Simulation summary

We ran DFT (r2SCAN) on the (11-20) face of Ge2Te3 [No. 166] (film thickness 10.1 Å) and found that its surface energy is 0.25 J/m2.

When the (100) face of Ga5NAs4 [No. 44] (film thickness 3.8 Å) is calculated with DFT (PBEsol), the surface energy is 0.49 J/m2.

We ran DFT (PBEsol) on the (001) face of orthorhombic cesium permanganate [No. 62] (film thickness 11.9 Å) and found that its surface energy is 0.09 J/m2.

When the (110) surface of Mg2Y3In [P4/mmm] (5.3 Å film) is calculated with DFT (PBEsol), the surface energy is 1.08 J/m2.

When the (110) face of YInBi2 [No. 123] (film thickness 8.8 Å) is calculated with DFT (PBEsol), the surface energy is 0.55 J/m2.

We ran DFT (LDA) on the (100) face of Zr3InC [No. 12] (film thickness 9.7 Å) and found that its surface energy is 1.92 J/m2.

When the (100) face of Ni2SnSb [No. 57] (film thickness 7.9 Å) is calculated with hybrid DFT (HSE06) (remark: doubtful: it includes the strain energy of another functional's geometry), the surface energy is 1.37 J/m2.

We ran DFT (PBEsol) on the (110) face of Ti2WRh [No. 123] (film thickness 4.4 Å) and found that its surface energy is 2.57 J/m2.